Calculated properties

crystal  symmetry  system  method  computed bandgap energy [eV]  measured
Ba8 Bi4 H2 O1  No. 139  -  DFT-HSE06  1.02  -
LaYAl2O6  I-42m  -1.6% uniaxial strain along [100]  HSE06@PBE  5.35  -
F2 H1 In1  No. 123  under biaxial strain of +3% in the (001) plane, other dimensions fixed  HSE06@PBE  2.06  -
Ga2 In1 O6 Y1  No. 164  -  PBE0  4.29  -
WMoN2  C2/m  -  revPBE  0.00  -
Heusler AuAgZn2  -  under biaxial strain of +2.4% in the (001) plane, other dimensions fixed  DFT-PBE  0.00  -
Rb2YTe2F  Cmmm  -  HSE06@PBE  1.69  -
wurtzite AlN  No. 186  -  PBEsol0  6.09  band gap = 6.02 eV (wurtzite, 298 K)
wurtzite SiGe  P63mc  -  GW (G0W0@PBE)  0.77  Si0.5Ge0.5 (alloy, amorphous): optical gap = 1.43 eV (film, hydrogenated a-Si,Ge:H, about 50 at.% Ge, magnetron sputtered, Tauc plot)
Na4 O3 Sn1  No. 9  -  PBE0@PBE  3.40  -
Al4 Rh1 Ru3  No. 229  -  DFT-PBEsol  0.00  -
Ti5Al2C3  R-3m  +2% biaxial strain in the (0001) plane  DFT-PBEsol  0.00  -